First-principles data

Task: estimate the rev-vdW-DF2 result for the reaction Rh(C2H4)Cl2* → RhCl2* + C2H4* on Rh(111).
Answer: Rh-C separation at the saddle point for the dissociating bond 2.27 angstrom, magnitude of the imaginary frequency at the transition state in the rigid-slab approximation 121 cm-1, Bader charge on the adsorbate in the transition state (net) -0.54 e and ZPE correction to E_a,fwd -0.07 eV